Computed values

optB88-vdW//rev-vdW-DF2 gives fluorine adatom on the silicon-terminated Mo₃Si(110) surface (remark: the same calculation in rev-vdW-DF2 missed its lab check on binding energies) a G_ads (harmonic), 10 Pa, 200 °C of -4.08 eV, a G_ads (harmonic), 10 Pa, 300 °C of -3.87 eV and a G_ads (harmonic), 10 Pa, 400 °C of -3.67 eV.